## monoclinic-phase HfO₂(1̄11) without adsorbates, one impact of a neutral 50 eV Ar atom, incident along the normal, on a line that passes 0.80 Å from O 1.2 Å below the top and 1.59 Å from Hf 1.2 Å below the top, slab at 0 K, at the moment of the greatest force on the projectile
r2SCAN+rVV10 on r2SCAN geometries results
remark: not checked against measurements; one trajectory, not a mean
potential energy (relative to the slab at rest and the projectile far away): 21.17 eV

## clean W(110), one impact of a neutral 5 eV F atom, arriving at 90° to the surface plane, directed at a point 0.1 Å from the highest tungsten atom, line of approach 0.10 Å from top W and 1.48 Å from W 2.1 Å down from the top, target at 0 K, as the force on the impinging particle reaches its maximum
PBEsol on r2SCAN geometries results
remark: not checked against measurements; one trajectory, not a mean
potential energy (relative to the slab at rest and the projectile far away): 4.13 eV

## bare Pt(111), one impact of a neutral 14.3 eV Xe atom, incident at 45° from the normal, on a line that passes 0.89 Å from Pt at the top and 1.11 Å from Pt at the top, slab at 0 K, at the moment of the greatest force on the projectile
r2SCAN results
remark: not checked against measurements; one trajectory, not a mean
potential energy (relative to the slab at rest and the projectile far away): 6.78 eV

## bare Si(100), with buckled dimers (p(2×2)), one impact of a neutral 12 eV He atom, incident along the normal, on a line that passes 1.79 Å from Si at the top and 0.84 Å from Si 1.4 Å below the top, slab at 0 K, at the moment of the greatest force on the projectile
PBEsol on r2SCAN geometries results
remark: not checked against measurements; one trajectory, not a mean
potential energy (relative to the slab at rest and the projectile far away): 5.63 eV